formula  symmetry  system  method  remark  result  expt.
Be2HgZnTe4  P3m1  -  DFT-r2SCAN  -  lowest ω_opt(Γ) (< 0 if imaginary) 22.66 1/cm  -
Ta5Pb  Cmmm  -  PET-OMAD-S (machine-learned potential)  -  lowest ω_opt(Γ) (< 0 if imaginary) 57.09 1/cm  -
VBiO5  C2/c  -0.75% biaxial strain in the (001) plane  DFT-HSE06  -  calculated lowest direct band-gap energy E_dir 2.313 eV  -
LaAl2Si2  P-3m1  -  DFT-PBEsol  -  near-Fermi-level density of states (DOS, window half-width ≈ 0.2 eV) 0.387 states/eV per atom; Drude ħω_p (rms average over x, y and z) 4.357 eV; intraband plasma energy for polarisation parallel to the basal plane 5.096 eV; c-axis Drude plasma frequency 2.239 eV; ρ0λ averaged over transport directions 17.09 10⁻¹⁶ Ω m²; in-plane ρ0 × λ (⊥ c) 12.79 10⁻¹⁶ Ω m²  -
TaHf2W3  P4/mmm  cell parameters taken from TaNb2W3  DFT-r2SCAN  -  lowest ω_opt(Γ) (< 0 if imaginary) 60.22 1/cm  -
NbSbP2O10  P4mm  (001) plane strained biaxially by +1.6%  DFT-PBEsol  -  mean atomic volume 12.0 Å3/atom  -
zirconium trisulfide  P21/m  under uniaxial strain of -1% in the [100] direction  rVV10  without LO-TO splitting  highest optical phonon frequency at Γ 496 1/cm  unstrained ZrS3 (P21/m): highest zone-centre phonon = 527 cm⁻¹ (298 K, Ag mode, Raman)
BaAlGaB2O7  R3  -  DFT-r2SCAN  -  mean atomic volume 15.2 Å3/atom  -
Mg2AsH  R-3m  -  DFT-HSE06  -  calculated lowest direct band-gap energy E_dir 2.990 eV  -
MgCdSSe  P63mc  -  AM05  -  mean atomic volume 25.6 Å3/atom  -
NbMo  Amm2  -  DFT (LDA)  -  near-Fermi-level density of states (DOS, window half-width ≈ 0.2 eV) 0.648 states/eV per atom  -
VMo2P3  R32  -  rMS-RPBEl  -  calculated electronic band gap 0.00 eV  -
CaCuPtSi2  I-4m2  +2.4% biaxial strain in the (001) plane, other dimensions held  DFT-r2SCAN  -  average nearest-neighbour interatomic distance 2.600 Å; shortest Si–neighbor distance in the first coordination shell 2.440 Å; longest Si–neighbour distance in the first coordination sphere 2.450 Å  -
Hf2RuRh  Fm-3m  -  DFT-PBEsol  without LO-TO splitting  highest optical phonon frequency at Γ 169 1/cm  -
TiIrP  F-43m  -  DFT (LDA)  -  direction-averaged hole mass mh (harmonic mean) 0.500 m₀  -
PbHgS2  P-3m1  -  DFT-PBEsol  -  lowest ω_opt(Γ) (< 0 if imaginary) 35.74 1/cm  -
PtNO2F6  Cmmm  -  vdW-DF2  -  calculated electronic band gap 0.00 eV  -
Y4RuCo  I422  cell parameters taken from Sc4RuCo  HSE03  -  calculated electronic band gap 0.00 eV  -
RbBaCO3F  P-6m2  -  AFQMC  -  cohesion energy 5.319 eV per atom  -
B4P2AsSb  P-4m2  -  PET-OMat-S (machine-learned potential)  -  compression modulus 130 GPa  -
Sr2AuO4  I4/mmm  on the lattice of Sr2CuO4  DFT-HSE06  -  near-Fermi-level density of states (DOS, window half-width ≈ 0.2 eV) 0.067 states/eV per atom  -
ZnCdHg2SeTe3  Pmm2  -  DFT-HSE06  -  lowest ω_opt(Γ) (< 0 if imaginary) 25.57 1/cm  -
NbOsSb  F-43m  -  DFT-r2SCAN  -  cell parameter a 6.200 Å; calculated density 11.28 g/cm^3; average nearest-neighbour interatomic distance 2.685 Å  -
Pb2HfTiO6  R3  cell parameters taken from Pb2HfZrO6  DFT-PBEsol  doubtful: two programs disagree under PBEsol  extraordinary minus ordinary refractive index -0.191  -
Hf3TiO8  C2/m  -  r2SCAN+D3(BJ)  -  lowest ω_opt(Γ) (< 0 if imaginary) 73.49 1/cm; direction-averaged optical dielectric constant 4.959; polarization-averaged long-wavelength refractive index 2.227  -
VMoO2  R-3m  -  DFT-r2SCAN  -  lowest ω_opt(Γ) (< 0 if imaginary) 142.9 1/cm  -
macedonite (PTO)  -  [110]–[001] shear strain: +1.5%  DFT-PBEsol  doubtful: it relaxed to a cell whose proportions differ from the given one's by over 8%  elastic strain energy 0.488 meV/atom; shearing stress 0.822 GPa  -
Cs4GaI5  I4  -  MACE-MPA-0 (machine-learned potential)  -  formation enthalpy -1.44 eV per atom  -
Nb2Ga  I4/mmm  -  DFT-PBEsol  -  near-Fermi-level density of states (DOS, window half-width ≈ 0.2 eV) 0.983 states/eV per atom; average band velocity magnitude at EF 2.895 10⁵ m/s; Drude ħω_p (rms average over x, y and z) 4.185 eV; intraband plasma energy for polarisation parallel to the basal plane 3.518 eV; c-axis Drude plasma frequency 5.272 eV; ρ0λ averaged over transport directions 9.720 10⁻¹⁶ Ω m²  -
Cu2ZnI4  P-42m  -  AM05  -  compression modulus 23 GPa  -
InAl5AsSb5  P3m1  (11-20) biaxial strain, ε∥ = +3%, ε⊥ = 0  DFT-HSE06  -  average nearest-neighbour interatomic distance 2.675 Å; shortest As–neighbor distance in the first coordination shell 2.512 Å; longest As–neighbour distance in the first coordination sphere 2.729 Å  -
Y3Ni2Au  P4/mmm  -  DFT-r2SCAN  without LO-TO splitting  highest optical phonon frequency at Γ 179 1/cm  -